TiB2 [P6/mmm], N trapped at a vacancy of Ti
functional: PBEsol on rescaled r2SCAN geometries
remark: not checked against measurements
log10 of the vacancy concentration per host atom required to trap 50% of the N at 100 °C: -29.5
log10 of the vacancy concentration per host atom required to trap 50% of the N at 400 °C: -16.8
log10 of the vacancy concentration per host atom required to trap 50% of the N at 800 °C: -10.8

orthorhombic titanium disilicide (TiSi2) [Cmcm], N at a vacancy trap on the Si sublattice, energetically most favorable Si site
functional: r²SCAN
remark: not checked against measurements
log10 of the vacancy concentration per host atom required to trap 50% of the N at 100 °C: -8.4
log10 of the vacancy concentration per host atom required to trap 50% of the N at 400 °C: -4.9
log10 of the vacancy concentration per host atom required to trap 50% of the N at 800 °C: -3.3